Computed values

| Compound | Symmetry | Theory | Result |
|---|---|---|---|
| Fe3Ga2 | R-3m | MACE-MPA-0 (machine-learned potential) | Hill-averaged shear modulus GH 48.69 GPa; Hill-averaged Young's modulus 127.8 GPa; C11 202.8 GPa; C12 105.4 GPa; C13 50.60 GPa; C33 208.4 GPa |
| Sc5PSe4 | I4/m | PET-OMAD-S (machine-learned potential) | Hill-averaged shear modulus GH 47.66 GPa; Hill-averaged Young's modulus 121.2 GPa; C11 185.0 GPa; C12 47.80 GPa; C13 26.30 GPa; C33 226.4 GPa |
| CuCoTiSe4 | Imma | PET-OMat-S (machine-learned potential) | Hill-averaged shear modulus GH 27.36 GPa; Hill-averaged Young's modulus 73.86 GPa; max. Γ phonon freq. (computed cell) 276.2 cm-1; VRH Poisson's ratio 0.350; aggregate compressional wave velocity VP 4.487 km/s; polycrystalline transverse sound velocity 2.156 km/s |
| Nb4Ru8LiIn3 | Pm-3m | PET-MAD-S 1.6 (machine-learned potential) | Hill-averaged shear modulus GH 112.9 GPa; Hill-averaged Young's modulus 284.9 GPa; max. Γ phonon freq. (computed cell) 412.6 cm-1; energy relative to the composition-weighted average of NbRu2Li and NbRu2In in their Fm-3m forms -15.71 meV/atom; VRH Poisson's ratio 0.261; aggregate compressional wave velocity VP 5.847 km/s |